crystal, space group, system, method, remark, result, measured
SnBiSbTe4, -, "sheet, +1.5% biaxial strain in its plane", DFT (PBEsol), -, mean nearest-neighbor separation 3.074 Å; separation of the outermost nuclei along the surface normal 10.92 Å; shortest Bi–X distance (X in the first shell) 3.049 Å; longest Bi–neighbour distance in the first coordination sphere 3.247 Å, -
Mn₄Si₃Sb₅, P-4m2, -, DFT (PBE), -, average volume per atom 17.7 Å3/atom, -
ordered Ge₀.₇₅Si₀.₂₅, P6₃mc, -2.4% equibiaxial strain in (0001), HSEsol, -, calculated minimum direct band gap 1.181 eV, -
Lu₂Mn₂BiO₇, Cmc2₁, -, PBE+U, -, highest spin magnetic moment among all atomic sites 4.280 Bohr magnetons, -
rock-salt indium nitride, Fm-3m, sheared by +2.25% between the [110] and [001] axes, DFT (LDA), -, E_strain 2.515 meV/atom; shearing stress 2.891 GPa, -
MoRu₂Al, Fm-3m, -, PET-OMat-S (machine-learned potential), without LO-TO splitting, highest Γ-point phonon frequency 300 cm^-1, -
YIn₂N₃, C2/c, -3% equibiaxial strain in (001), PBE0@PBE, -, calculated Eg 2.68 eV, -
ScNbFe4, P-6m2, at 2.5 GPa, DFT (PBE), -, density of states within about 0.4 eV of the Fermi energy 1.042 states/eV per atom; degree of spin polarisation around EF -4.18 %; highest spin magnetic moment among all atomic sites 1.725 Bohr magnetons, -
ordered Zr₀.₇₅Hf₀.₂₅O₂, P-43m, -, DFT (PBEsol), doubtful, direction-averaged hole mass mh (harmonic mean) 2.265 m_e, -
ordered CdS₀.₅Se₀.₅, P3m1, -, DFT (PBEsol), -, direction-averaged hole mass mh (harmonic mean) 0.264 m_e, -
wurtzite magnesium oxide, P6₃mc, fixed ZnO cell, DFT (r2SCAN), -, G_VRH 54.50 GPa; E_Hill 142.8 GPa; C11 207.9 GPa; C12 100.2 GPa; C13 83.67 GPa, "unstrained MgO (Fm-3m): Young's modulus = 332 GPa (Kodak Irtran 5); unstrained MgO (periclase, Fm-3m): shear modulus = 130.3 GPa (298 K)"
RbNa₂MnF₅, P4/mbm, -, PBE+U, -, total magnetic moment per atom 0.56 μB/atom, -